First-principles data

With GGA-PBEsol, we obtain for RhNiP (space group P-62m) a lattice parameter a of 5.900 Å, a unit-cell parameter c of 3.480 Å, a density of 9.144 g cm⁻³ and an average nearest-neighbor distance of 2.263 Å.

With r2SCAN+D3(BJ), we obtain for HfZrTiS6 (hafnium zirconium titanium sulfide) (space group Cm) (+2.4% strain applied along the [010] axis) a lattice parameter a of 13.06 Å, a lattice constant b of 3.663 Å, a unit-cell parameter c of 8.498 Å, a density of 4.323 g cm⁻³, an average nearest-neighbor distance of 2.481 Å and a shortest Zr–neighbor distance in the first coordination shell of 2.524 Å.

Calculations on TiRuC (titanium ruthenium carbide) (space group Pmn21) with r2SCAN meta-GGA yield a lattice parameter a of 3.022 Å, a lattice constant b of 4.975 Å, a unit-cell parameter c of 4.739 Å, a density of 7.503 g cm⁻³ and an average nearest-neighbor distance of 2.051 Å.

With r2SCAN meta-GGA, we obtain for AlGaB2Sb4 (space group Pmm2) (ε_biax = +3% in the (001) plane) a lattice parameter a of 4.121 Å, a lattice constant b of 8.242 Å, a unit-cell parameter c of 5.716 Å, a density of 5.177 g cm⁻³, an average nearest-neighbor distance of 2.457 Å and a shortest Sb–neighbor distance in the first coordination shell of 2.399 Å.